Simulation summary

At the DFT-r2SCAN level, B2 O6 V1 Zr1 (space group R$\bar{3}$, No. 148) shows a magnetic moment of 0.00 μB/atom.
At the DFT-r2SCAN level, Ru3IrSb9Te3 (space group R3) shows a magnetic moment of 0.00 μB/atom.
At the optB86b-vdW level, LaSb3Te6 (space group R3m) shows a magnetic moment of 0.00 μB/atom.
According to DFT-r2SCAN, Al2 B2 Fe3 (space group Cmmm, No. 65) (remark: the magnetic order is undecided) has a magnetic moment of 0.00 μB/atom.
According to DFT-r2SCAN, Ag1 Bi1 S2 (space group P3$_{1}$21, No. 152) has a magnetic moment of 0.00 μB/atom.
According to DFT-r2SCAN, Cd1 S3 Sn12 Te10 (space group R3, No. 146) has a magnetic moment of 0.00 μB/atom.
At the DFT-r2SCAN level, Ba1 Bi2 O1 (space group P$\bar{3}$m1, No. 164) shows a magnetic moment of 0.00 μB/atom.
At the DFT-r2SCAN level, Ag2 N1 Pd1 V2 (space group P$\bar{3}$m1, No. 164) shows a magnetic moment of 0.00 μB/atom.
At the DFT-PBEsol level, TiPd3 (space group I4/mmm) shows a magnetic moment of 0.00 μB/atom.
At the DFT-r2SCAN level, Mg1 O15 Zr7 (space group P$\bar{1}$, No. 2) shows a magnetic moment of 0.00 μB/atom.
At the DFT-r2SCAN level, As2 Ba2 Ca1 F4 Mg2 (space group I4/mmm, No. 139) shows a magnetic moment of 0.00 μB/atom.
According to r²SCAN+rVV10, Na2PdH2 (space group I4/mmm) has a magnetic moment of 0.00 μB/atom.